Computed values

Within hybrid DFT (HSE06), hafnium adatom on a single layer of InSe in vacuum, with no substrate (remark: the same atoms are lower as another defect; such sites, shapes and spins missed their lab check) is found to have a Hf atom height h relative to the outer atomic plane of the sheet at charge 0 of 0.45 Å.